formula, case, theory, remark, result
rock salt MgO, "phosphorus-on-oxygen substitution (PO), charge 0, spin 1/2, about D3d symmetry, nucleus: O with 6 Mg at 2.09 to 2.10 Å, 5.95 Å from the atom with the most spin, mean of 6 alike", PBEsol on HSE06 geometries, -, isotropic ¹⁷O hyperfine coupling a -0.67 MHz; axial ¹⁷O hyperfine coupling b (A∥ = a + 2b) -0.49 MHz; quadrupole coupling eQVzz/h of ¹⁷O 0.10 MHz; net spin on the atom (in its Voronoi cell) 0.003 electrons
a-SiCN:H with 39 at.% H (modeled as Si36N22C28H54), "reaction Si-H + H2S → Si-SH + H2 of one molecule with one Si-H bond, at one 1.49 Å bond picked for a low transition state, with the attacked Si bonded to 1 H, 2 N and 1 C, and the leaving H to 1 Si, at the transition state", r2SCAN+rVV10, the glass is a bond-switching model; other bonds change too, Bader charge of the attacked Si 2.79 e; Bader charge of the leaving H -0.01 e; Bader charge of the molecule's S -0.56 e; Bader charge of the transferred H -0.02 e
the reaction cyclo[CH2CH2CH2CHCH]* → cyclo[CH2CH2CHCHCH]* + H* on Co/Si-terminated CoSi2(110), -, rev-vdW-DF2, this method missed its lab check, activation barrier from the adsorbed reactant 0.83 eV; energy of the transition state relative to the gas-phase reactant -0.55 eV
Ti impurity at the (11-22) symmetric tilt boundary with [1-100] tilt axis in hexagonal close-packed Ru, areal solute density 1/0.95 nm⁻², DFT-PBEsol, only its sign in r2SCAN was checked against measurements, Rice-Wang change in the work of separation per solute atom (negative if embrittling) (solute at its most stable site on either fracture surface) -0.18 eV
gaseous RuCl, name: ruthenium monochloride, r2SCAN-D4//ωB97X-D3(BJ), "not checked against measurements; includes a large, rough spin-orbit shift; not a one-electron transition, so may not be a spectrum's first strong band", vertical electron affinity 1.46 eV; anion vertical detachment energy 1.61 eV
"ZrO2:Mg (Pca2₁, 3.12% cation-site substitution, 1.56% of O sites vacant for charge balance)", "(001) film, εxx = εyy = -3%, single SQS cell (Zr31MgO63)", r2SCAN+rVV10, -, effective coordination number of Mg 5.6; mean bond length of Mg 2.084 Å; effective coordination number of Zr 6.7; mean bond length of Zr 2.120 Å; effective coordination number of O 3.4; mean bond length of O 2.117 Å
Ti(HN(CH3)2)(N(CH3)2)2Cp(NH) adsorbed on N/Ti-terminated TiN(100), -, r2SCAN+rVV10//rev-vdW-DF2, the same calculation in rev-vdW-DF2 missed its lab check, "formation energy (against Ti(s), CH4(g), NH3(g) and H2(g)) 7.54 eV"
amorphous Ga-Zn oxide (Ga:Zn = 1:1), "Ga atom (neighbours O at 1.81, 1.82, 1.85 and 1.91 Å; nearest metal Zn at 2.97 Å; 4.33 Å from the defect) at an O vacancy (charge +1; the missing O was bonded to 3 Ga; nearest metals Ga at 1.6 Å, Ga at 1.9 Å, Ga at 2.7 Å, Zn at 3.2 Å and Zn at 3.2 Å)", LAK on r2SCAN geometries, a learned potential made the glass; this form is never the stable one in HSE06, net s spin on the atom (in its PAW sphere) 0.001 electrons; net p spin on the atom (in its PAW sphere) 0.002 electrons; net d spin on the atom (in its PAW sphere) 0.002 electrons
Mo(PhEt) adsorbed on Mo(321), PhEt: ethylbenzene, RPBE//rev-vdW-DF2, the same calculation in rev-vdW-DF2 missed its lab check, "formation energy (against Mo(s), CH4(g) and H2(g)) 8.18 eV"
gas-phase reaction Nb(OiPr)5 → Nb(OiPr)4 + OiPr, -, PBE0-D3(BJ), -, Nb-O distance to the leaving ligand in the reactant 1.918 Å; total Wiberg-Mayer bond order to the leaving ligand 0.87; relaxed force constant of the bond that breaks 294 N/m; Bader charge on the leaving ligand in the reactant -0.59 e; electronic dissociation energy to unrelaxed fragments 453 kJ/mol
"In-Ga-Zn oxide (amorphous, 1:3:2 metal atomic ratio)", "In atom (neighbours O at 2.01, 2.04, 2.06 and 2.10 Å; nearest metal Zn at 2.88 Å; 4.49 Å from the defect) at an O vacancy (charge +1; the missing O was bonded to 2 Ga and 1 Zn; nearest metals Ga at 1.7 Å, Zn at 2.9 Å, Ga at 3.0 Å, Ga at 3.1 Å and Ga at 3.3 Å)", DFT-r2SCAN, not checked against measurements; a learned potential made the glass; this method's Ga and In couplings were 30 to 70% too small in two measured radicals; the isotropic part lacks core polarization; this form is never the stable one in HSE06, isotropic ¹¹⁵In hyperfine coupling 258 MHz; principal ¹¹⁵In hyperfine value (smallest in size) 253 MHz; principal ¹¹⁵In hyperfine value (middle in size) 254 MHz; principal ¹¹⁵In hyperfine value (largest in size) 268 MHz
amorphous In-Ga-Zn oxide (In:Ga:Zn = 2:1:3), "O atom (bonded to 2 Ga and 1 Zn; 3.90 Å from the defect) at an O vacancy (charge +2; the missing O was bonded to 1 In, 1 Ga and 2 Zn; nearest metals Zn at 2.1 Å, Zn at 2.2 Å, In at 2.4 Å, Ga at 2.5 Å and In at 3.0 Å)", LAK on r2SCAN geometries, such values missed their lab check; a learned potential made the glass, quadrupole coupling C_Q of ¹⁷O 4.00 MHz